DFT (PBEsol) run on LuAsO4 (I4_1/amd), substitutional Ge impurity at the As site (Ge_As), 1 in every 8 substituted (remark: doubtful) finished: substitution energy = 1.33 eV
revPBE run on K5Te3 (P-1), substitutional As impurity at the Te site (As_Te) (10-fold site), 1 in every 12 substituted (remark: doubtful: it includes the strain energy of another functional's geometry) finished: substitution energy = 2.11 eV
BLYP run on HfPtSi (Pnma), substitutional Co impurity at the Pt site (Co_Pt), 1 in every 8 substituted (remark: doubtful: it includes the strain energy of another functional's geometry) finished: substitution energy = 0.76 eV
PET-OMat-S+D3(BJ) (machine-learned potential) run on PbSiC2 (R3m), substitutional Sb impurity at the Pb site (Sb_Pb), -1% biaxial strain in the (0001) plane (indexed on the ordered cell), 1 in 7 finished: substitution energy = -1.21 eV